DFT results

| compound | system | theory | remark | result |
|---|---|---|---|---|
| the aqueous cleavage of the Ga-N bond of Ga(OH)2(H2O)-NHGa(OH)2(H2O) (a cluster model of GaN) by HO2⁻ (keeping its O-O bond) | 3 further explicit waters, etchant at 1 mol/L, a path on which the metal first binds the new group | ωB97M-V/SMD//B3LYP-D4 | this method missed its lab check; the change with temperature is unreliable; the metal has fewer neighbors than in many solids, so may react far more easily than its film; the metal may hold too few waters; ωB97M-V's barriers on metals are below measured ones; forms with a further bridge, which can be much lower, were left out | Δ‡G at 80 °C (greatest increase from the reactants or any preceding local minimum) 72.0 kJ/mol; base-10 logarithm of the per-bond Eyring rate in s⁻¹ at 80 °C and an etchant concentration of 1 mol L⁻¹ 2.2 |
| amorphous InGaZnO4 of low density (4.75 g/cm³) | O atom (bonded to 1 In, 1 Ga and 1 Zn; 2.27 Å from the defect) at an O vacancy holding one H (charge -1; as H on metal; the missing O was bonded to 1 In, 1 Ga and 2 Zn; nearest metals Zn at 1.7 Å, Ga at 2.0 Å, Zn at 2.3 Å, In at 2.5 Å and Zn at 3.2 Å) | DFT-r2SCAN | not checked against measurements; a learned potential made the glass; it may ionize in a larger cell; metals trap two of the electrons, and in HSE06 such forms are almost never as stable as charge +1; without the cell's charged background, about 0.2 eV higher per unit of positive charge; with the core hole its sign may differ | ΔEB(O 1s, initial state) with respect to the pristine-film O average -0.30 eV; initial-state chemical shift of the O 1s XPS binding energy from the same atom's defect-free value -0.15 eV |
| Zr adatom on a free-standing 1H-MoSe2 monolayer with a V_Se2 column vacancy (top and bottom Se of the same column missing) | - | HSE06+rVV10 on r2SCAN+rVV10 geometries | not checked against measurements; leaving the opening costs more | through-sheet diffusion barrier from where the atom lands 2.05 eV |
| gaseous CoCl2Br | name: bromodichlorocobalt | ωB97X-D3(BJ) | - | harmonic frequency ω_1 (of 6 modes, lowest first) 90 cm^-1; harmonic frequency ω_2 (of 6 modes, lowest first) 102 cm^-1; harmonic frequency ω_3 (of 6 modes, lowest first) 103 cm^-1; harmonic frequency ω_4 (of 6 modes, lowest first) 301 cm^-1; harmonic frequency ω_5 (of 6 modes, lowest first) 431 cm^-1; harmonic frequency ω_6 (of 6 modes, lowest first) 477 cm^-1 |
| AsH3 adsorbed on Ru(0001), with a quarter layer of O in hcp hollows (2×2) | coverage 0.99 per nm², reacted: split into As (on Ru) and 3 × H (on Ru), 3 As-H bonds opened | vdW-DF2 | not checked against measurements; other products may be lower | E_ads for reactive adsorption from the gas phase (negative if exothermic) -1.66 eV |
| gaseous IrCl2Br | name: bromodichloroiridium | ωB97M-V without VV10//ωB97X-D3(BJ) | not checked against measurements | mean static electronic polarizability ⟨α⟩ 14.0 Å^3 |
| Br adsorbed on clean Ir(111), coverage 7.9 nm⁻² | cell area 0.76 nm² | rev-vdW-DF2//r2SCAN+rVV10 | r2SCAN+rVV10 missed its lab check on level shifts | electronic work function 5.41 eV; change in work function from the unmodified surface -0.36 eV |
| rutile-structured TiO2 with 1 calcium substituted for titanium and 2 interstitially incorporated hydrogen per 16 formula units | stress-free P1 structure, lowest-energy arrangement identified | DD-PBE0 on r2SCAN+rVV10 geometries | not checked against measurements; the rutile cell can't hold a distortion that may lower it | theoretical bandgap 3.32 eV |